PtHgIn in P3m1, -2.4% biaxial strain in the (0001) plane by LDA -> density of states within about 0.2 eV of the Fermi energy 0.405 states/eV per atom
Ge1 Mo1 Si5 W2 in Cm, No. 8 by GGA-PBE -> density of states within about 0.2 eV of the Fermi energy 0.113 states/eV per atom